DFT results

ordered PbSe$_{0.25}$Te$_{0.75}$ in P$\bar{1}$, triclinic / mBJ (remark: doubtful) / electron effective mass m*: 0.17 mₑ
Hf$_{2}$CN in P4/nmm, tetragonal, (100)-oriented surface, 8.0 Å thick film / HSE03+SOC / DOS within ~0.2 eV of E$_{F}$: 0.329 states/eV per atom
PdN$_{2}$O$_{6}$, V$_{O}$ (q = 0) center (site 1 of 3) in a sheet, supercell of 36 atoms / SCAN (remark: doubtful) / ionisation energy: 7.37 eV
ScGa2AlO6 in C2/c, (001) surface, 5.2 Å film / HISS / calculated band-gap energy: 5.32 eV
Ti$_{2}$FeSi$_{2}$ in P4/mbm, tetragonal, (100)-oriented surface, 9.0 Å thick film / BEEF-vdW (remark: doubtful) / DOS within ~0.2 eV of E$_{F}$: 0.744 states/eV per atom / spin polarisation near the Fermi level: -10.21 % / maximum local spin moment: 1.951 μ_B
HfScP$_{2}$ in R$\bar{3}$m, rhombohedral, (10$\bar{1}$0)-oriented surface, 6.4 Å thick film / PET-MAD-S 1.6 (machine-learned potential) / surface energy σ: 2.11 J m⁻²
AlBa$_{2}$ in P$\bar{6}$2m, hexagonal, (10$\bar{1}$0)-oriented surface, 7.6 Å thick film / GGA-PBEsol / surface energy σ: 0.46 J m⁻²
ZnBa$_{2}$, slab model of the (110) surface, t ≈ 12 Å, outermost Ba atoms replaced with Hf / HSE / DOS within ~0.2 eV of E$_{F}$: 0.678 states/eV per atom